{"formula": "AlCuHf", "sg": "Immm", "case": "lattice parameters set to HfCuZn values", "xc": "EV93", "DOS within ~0.2 eV of EF [states/eV per atom]": 0.740}
{"formula": "ZnRu2V", "sg": "P4/mmm", "case": "uniaxially strained by -0.5% along [110]", "xc": "vdW-DF-cx", "DOS within ~0.2 eV of EF [states/eV per atom]": 0.683, "average vF [10⁵ m/s]": 3.534, "strain energy [meV/atom]": 0.309, "uniaxial normal stress (compression negative) [GPa]": -1.413}
{"formula": "CuAg2Pt3", "sg": "P-3m1", "xc": "GGA-PBEsol", "DOS within ~0.2 eV of EF [states/eV per atom]": 0.411, "polycrystalline shear modulus in the Voigt-Reuss-Hill approximation [GPa]": 72.17, "VRH Young's modulus [GPa]": 194.0, "elastic stiffness coefficient c11 [GPa]": 360.9, "elastic stiffness coefficient c12 [GPa]": 150.3, "elastic stiffness coefficient c13 [GPa]": 132.0}
{"formula": "YSr2S3", "sg": "P-3m1", "xc": "AM05", "DOS within ~0.2 eV of EF [states/eV per atom]": 0.234}
{"formula": "ordered Sn0.5Ge2.5C", "sg": "Cmm2", "case": "at a pressure of 2 GPa", "xc": "GGA-PBEsol", "remark": "doubtful: the cell's symmetry or starting geometry may have kept it from a lower structure", "DOS within ~0.2 eV of EF [states/eV per atom]": 0.210}
{"formula": "CmNi2", "sg": "Fd-3m", "xc": "AM05+SOC", "DOS within ~0.2 eV of EF [states/eV per atom]": 0.483, "largest local spin magnetic moment μ_spin [Bohr magnetons]": 6.116, "magnitude of the largest atomic orbital magnetic moment [Bohr magnetons]": 0.122}
{"formula": "Sn2Au", "sg": "Pnnm", "xc": "rev-vdW-DF2", "DOS within ~0.2 eV of EF [states/eV per atom]": 0.322}
{"formula": "Cu2GeSSe2", "sg": "Imm2", "xc": "GGA-PBEsol", "DOS within ~0.2 eV of EF [states/eV per atom]": 0.184, "polycrystalline shear modulus in the Voigt-Reuss-Hill approximation [GPa]": 28.84, "VRH Young's modulus [GPa]": 76.66, "Poisson's ratio νH in the Hill approximation": 0.329, "longitudinal sound speed in the polycrystalline material [km/s]": 4.588, "polycrystalline transverse sound velocity [km/s]": 2.316}
{"formula": "Ir3Ga2Al", "sg": "P4/mmm", "xc": "HSE", "DOS within ~0.2 eV of EF [states/eV per atom]": 0.184}
{"formula": "NiCuAg3", "sg": "Cm", "xc": "r²SCAN", "DOS within ~0.2 eV of EF [states/eV per atom]": 0.416}
{"formula": "Zn2Ni3CdMg2", "sg": "Immm", "case": "lattice parameters set to Mg2CdPd3Zn2 values", "xc": "GGA-PBEsol", "DOS within ~0.2 eV of EF [states/eV per atom]": 0.408}
{"formula": "ordered PdGe0.4Si0.6", "sg": "P4/mmm", "case": "lattice parameters set to Ru5Ge2Si3 values", "xc": "HSE12s", "DOS within ~0.2 eV of EF [states/eV per atom]": 0.246}
{"formula": "GaTa4Si", "sg": "I422", "case": "lattice parameters set to Zr4GaSi values", "xc": "vdW-DF-cx", "DOS within ~0.2 eV of EF [states/eV per atom]": 0.667}
{"formula": "NiPdSi4", "sg": "R-3m", "xc": "r²SCAN", "DOS within ~0.2 eV of EF [states/eV per atom]": 0.312, "ħω_p (directional average) [eV]": 5.570, "unscreened plasma energy in the basal plane [eV]": 5.623, "bare c-axis plasma frequency ωp,c [eV]": 5.460, "direction-averaged ρλ [10⁻¹⁶ Ω m²]": 12.53, "ab-plane ρ × λ [10⁻¹⁶ Ω m²]": 12.09}
{"formula": "Hf2TaC2", "sg": "R-3m", "xc": "HSE", "DOS within ~0.2 eV of EF [states/eV per atom]": 0.559}
{"formula": "Sr2Zn2GeSn", "sg": "P-6m2", "case": "on the lattice of Ba2Zn2GeSn", "xc": "HSE", "remark": "doubtful", "DOS within ~0.2 eV of EF [states/eV per atom]": 0.256}
{"formula": "CuZn4", "sg": "I4/mmm", "xc": "AM05", "DOS within ~0.2 eV of EF [states/eV per atom]": 0.267}
{"formula": "InCuCa2", "sg": "P4/mmm", "case": "lattice parameters set to Ca2AgIn values", "xc": "GGA-PBEsol", "DOS within ~0.2 eV of EF [states/eV per atom]": 0.709, "ħω_p (directional average) [eV]": 5.405, "unscreened plasma energy in the basal plane [eV]": 5.732, "bare c-axis plasma frequency ωp,c [eV]": 4.685, "direction-averaged ρλ [10⁻¹⁶ Ω m²]": 12.03, "ab-plane ρ × λ [10⁻¹⁶ Ω m²]": 11.76}
{"formula": "TiAg", "sg": "P-6m2", "xc": "optB88-vdW", "DOS within ~0.2 eV of EF [states/eV per atom]": 0.779}
{"formula": "Pt6MoZn", "sg": "P4/mmm", "xc": "HSE", "DOS within ~0.2 eV of EF [states/eV per atom]": 0.457}
{"formula": "Ti2Ge", "sg": "P4/nmm", "xc": "HSE12s", "DOS within ~0.2 eV of EF [states/eV per atom]": 0.672}
{"formula": "NiRhCa2Ge2", "sg": "P-4m2", "xc": "r²SCAN", "DOS within ~0.2 eV of EF [states/eV per atom]": 0.865, "ħω_p (directional average) [eV]": 3.795, "unscreened plasma energy in the basal plane [eV]": 4.104, "bare c-axis plasma frequency ωp,c [eV]": 3.085, "direction-averaged ρλ [10⁻¹⁶ Ω m²]": 12.72, "ab-plane ρ × λ [10⁻¹⁶ Ω m²]": 10.52}
{"formula": "Sc3C2", "sg": "R-3c", "xc": "r²SCAN", "DOS within ~0.2 eV of EF [states/eV per atom]": 0.650}
{"formula": "GaSb3Se4Te2", "sg": "R3m", "case": "+1.6% biaxial strain in (0001), no Poisson relaxation", "xc": "rVV10", "DOS within ~0.2 eV of EF [states/eV per atom]": 0.125, "strain energy [meV/atom]": 4.446, "average of the two in-plane principal stresses (tension taken as positive) [GPa]": 1.522}